With PBEsol, we obtain for ScTiOs2 intermetallic (Fm-3m, #225) a formation energy of -0.5 eV/atom.